DFT results

r2SCAN on HSE06 geometries run on monoclinic HfO2 [P21/c], S on O's site next to interstitial Cu, charge +2, spin 1/2, on the O site with 3 Hf at a mean 2.08 Å, about C1 symmetry, nucleus: O with 1 Cu at 1.91 Å and 3 Hf at 2.16 to 2.20 Å, 1.91 Å from the atom with the most spin (remark: in a test radical the isotropic part was over 25% off the all-electron value) finished: ¹⁷O A_iso = -51.1 MHz, ¹⁷O anisotropic hfi parameter (A∥ − a)/2 = -20.9 MHz
r2SCAN on HSE06 geometries run on monoclinic ZrO2, germanium-for-zirconium substitution neighboring an yttrium-for-zirconium substitution, charge 0, spin 1/2, about C1 symmetry, nucleus: O with 1 Ge at 1.87 Å, 1 Zr at 2.19 Å and 1 Y at 2.59 Å, 2.2 Å from the atom with the most spin (remark: a lower, rearranged state exists; in a test radical the isotropic part was over 25% off the all-electron value) finished: ¹⁷O A_iso = -71.8 MHz, ¹⁷O anisotropic hfi parameter (A∥ − a)/2 = -68.1 MHz
PBEsol on HSE06 geometries run on α-Al2O3 [R-3c, no. 167], fluorine-for-oxygen substitution neighboring a germanium-for-aluminum substitution, charge +1, spin 1/2, about C1 symmetry, nucleus: O with 1 Ge at 1.88 Å and 3 Al at 1.89 to 2.05 Å, 1.88 Å from the atom with the most spin (remark: this charge is never the stable one) finished: ¹⁷O A_iso = -11.2 MHz, ¹⁷O anisotropic hfi parameter (A∥ − a)/2 = -3.76 MHz, Voronoi spin population of the atom = 0.020 electrons